* Mo3Ta (space group Cmmm, #65): AM05 electronic DOS in a window of about ±0.2 eV centered on the Fermi energy 0.464 states/eV per atom, mean magnitude of the group velocity on the Fermi surface 7.166 10⁵ m/s
* ordered Ga0.5Al0.5Sb (space group P-4m2, #115), ε_biax = -1.2% in the (001) plane: PET-OMAD-S (machine-learned potential) atomic volume 28.5 Å^3/atom